Computed values

crystal, space group, system, method, effective mass of electrons [m₀]
CdGeCl₆, R-3, in the unit cell of CdSnCl₆, mBEEF, 0.59